DFT results

crystal  symmetry  case  theory  remark  result
Sc5Sb4S  I4/mmm  (100) slab, 8.1 Å film  PET-OMAD-S (machine-learned potential)  -  γ_surf 1.0 J/m^2
Ag11CuSn3Sb  Pmm2  neutral Sb-on-Ag antisite (site 5 of 6), 32-atom cell, from the pure elements  vdW-DF2  doubtful: it includes the strain energy of another functional's geometry  E_f 2.0 eV
CdHgZnSe3  Cm  (010) slab, 6.3 Å film  SCAN+rVV10  -  ionization potential (IP) 5.8 eV
CeAl2Ge2  P-3m1  (11-20) slab, 6.4 Å film  DFT-PBEsol  -  average nearest-neighbor distance 2.619 Å; distance between the top and bottom atomic planes of the slab 4.542 Å; minimum interatomic distance 2.513 Å
La8Ge5Sb  I-4  neutral Ge vacancy (site 2 of 2), 28-atom cell  DFT-r2SCAN  -  density of states within about 0.4 eV of the Fermi energy 0.776 states/eV per atom
Cu2ZnAl2  Pmmn  -  DFT-r2SCAN  -  length of lattice vector a 4.076 Å; b lattice parameter 4.084 Å; length of lattice vector c 8.645 Å; ρ_calc 5.688 g/cm^3; average nearest-neighbor distance 2.471 Å; mean interatomic distance between aluminum and its 10 nearest neighbouring atoms 2.681 Å
barium hexafluorosilicate (BaSiF6)  Fm-3m  (110) slab, 12.1 Å film  PET-MAD-S 1.6 (machine-learned potential)  -  γ_surf 0.5 J/m^2
SrMg6Al2  P4/mmm  K at the Sr position, 1 in 4  MS0  -  density of states within about 0.4 eV of the Fermi energy 0.395 states/eV per atom
ordered TaTe1.25S0.75  Pm  -  r2SCAN+D3(BJ)  doubtful: it includes the strain energy of another functional's geometry  enthalpy of mixing ΔH_mix from the R3m end members TaS2 and TaTe2 7.383 meV atom⁻¹
SrCaCr2O8  I-4m2  (100) surface, 11.1 Å film  DFT-PBEsol  -  conduction band minimum below the vacuum level 4.9 eV
HfTiCu3  P4/nmm  -  OFR2  -  density of states within about 0.4 eV of the Fermi energy 0.484 states/eV per atom
UAsSb  P4/nmm  neutral Sb vacancy, 24-atom cell, from the pure elements  DFT-r2SCAN  doubtful: it includes the strain energy of another functional's geometry  E_f 0.0 eV
CaRu2Zn2B  P4/mmm  -  HSEsol  -  density of states within about 0.4 eV of the Fermi energy 0.391 states/eV per atom
TiMnCu4Ga2  P4/mmm  Ta at the Ti position, 1 in 4  BEEF-vdW  doubtful: it includes the strain energy of another functional's geometry  substitutional energy 1.1 eV
Zr6In2N  Fm-3m  -  DFT-PBEsol  -  density of states within about 0.2 eV of the Fermi energy 1.197 states/eV per atom
NiSi  -  (001) film, about 11 Å thick, with Hf for the outermost Ni  DFT-PBEsol  -  work function Φ 4.3 eV
Nb2Mo2O11  R-3m  two-dimensional crystal, 1 layer  MACE-MPA-0+D3(BJ) (machine-learned potential)  -  cleaving energy 0.5 J/m^2
AsP3  Pm  two-dimensional crystal, 4 layers  r2SCAN+D3(BJ)  doubtful: the cell's symmetry or starting geometry may have kept it from a lower structure  mean layer spacing 4.086 Å
Mn4FeNi5  P4/mmm  (101) slab, 10.7 Å film  DFT-HSE06  -  calculated bandgap 0.0 eV
LiZrRhSn  F-43m  Ni at the Rh position, 1 in 8  vdW-DF-C09  doubtful: the moment doesn't fit the electron count, so bands are partly filled on this k-mesh  total magnetic moment per cell 0.629 Bohr magnetons; largest local magnetic moment (spin contribution) 0.085 Bohr magnetons
L21 TiCo2Al  -  Ge at the Al position, 1 in 8  DFT-r2SCAN  -  density of states within about 0.4 eV of the Fermi energy 0.333 states/eV per atom; spin polarisation in the vicinity of the Fermi level 86.09 %; total magnetic moment per cell 9 Bohr magnetons; largest local magnetic moment (spin contribution) 0.913 Bohr magnetons
Sr2CuCrO3S  P4/nmm  -  EV93  -  largest local magnetic moment (spin contribution) 2.745 Bohr magnetons
Hf2Cr3Si  P6_3/mmc  Y at the Hf position, 8.33% Y  DFT-PBEsol  -  density of states within about 0.4 eV of the Fermi energy 0.920 states/eV per atom
NbCr  Pm-3m  neutral Nb vacancy, 32-atom cell, Cr-rich  DFT-PBEsol  -  E_f 4.8 eV